| compound | space group | system | theory | calculated band gap [eV] |
|---|---|---|---|---|
| monoclinic B12GeC2 | Cm | +1.2% uniaxial strain along [001] | HSE06@PBE | 3.1 |